First-principles data

Compound; Case; Theory; Remark; IIR lost per cell (one line of equal height) [km/mol]
α-cristobalite SiO2(101) with 4.9 single silanols per nm²; "loss peak (mostly the O-H stretch of weakly hydrogen-bonded OH bonded to Si; the higher in wavenumber of 2 such) in the infrared difference spectrum (after less before, reacting groups only, field normal to the surface, 20 cm-1 line width) of the step O-H* + Ir(MeCp)(chd) → O-Ir(chd)* + MeCpH (chd = 1,3-cyclohexadiene), 1.6 nm² cell"; r2SCAN+rVV10; "not checked against measurements; the product may have lower forms"; 3.9